Calculated properties

cubic CuPt2 in Fd-3m by r2SCAN => enthalpy of formation 0.21 eV per atom
tetragonal KHBr2 in I4/mcm, [001], [100] shear strain component = +4.5% by evGW0@r²SCAN => calculated min. direct gap 7.288 eV
triclinic C8H6O4S2W in P-1, under 1 GPa pressure by SOGGA => hole effective mass (harmonic mean over directions) 3.344 mₑ
cubic Ag7Pt in Fm-3m by LDA => calculated electronic band gap 0.00 eV
trigonal Al2GaSb3 in P3m1, P3m1 atomic arrangement with 33% mixed pairs by MS-B86bl => volume per atom 29.8 Å³/atom
orthorhombic Co5RuW2 in Amm2, +3% uniaxial strain parallel to [010] by r2SCAN => first-shell W bond distance (max.) 2.651 Å, average strain perpendicular to the loading direction -0.815 %
rhombohedral Lu2CS in R-3m by PET-MAD-S 1.6 (machine-learned potential) => minimum optical phonon frequency ω_min at the Γ point (imaginary modes negative) 106.5 cm^-1
brookite TiO2 in Pbca, +0.75% uniaxial strain along [100] by r2SCAN => calculated electronic band gap 2.67 eV; vs experiment: unstrained TiO2 (brookite, Pbca): band gap = 3.0 eV
PbFe4As10O22 in P-1, +1% biaxial strain in the (001) plane, other dimensions held by HISS (remark: not the ground state) => net magnetization 0.54 Bohr magnetons per atom
trigonal Ce2S2Te in P-3m1, fixed Lu2S2Te cell by PET-OMat-S (machine-learned potential) => bulk modulus K 69 GPa
trigonal Cu2YBaSi2 in P-3m1 by r2SCAN => enthalpy of formation -0.53 eV per atom
Cu2SnTe3 in Cc, Cc order by WC (remark: doubtful: it includes the strain energy of another functional's geometry) => ΔE relative to the Imm2 configuration 1.296 meV per atom
tetragonal ZnAg2SiO4 in I-4 by HSE06 => calculated electronic band gap 2.09 eV
tetragonal InLa2O2 in I4/mmm, +0.8% (001) biaxial strain by HSEsol => volume per atom 24.1 Å³/atom
CaLaAuSSe2 in Cmcm, at 4 GPa by r2SCAN => average electron effective mass 0.29 mₑ
rhombohedral C6H18Cr2N12 in R-3 by rVV10 (remark: doubtful) => hole effective mass (harmonic mean over directions) 7.220 mₑ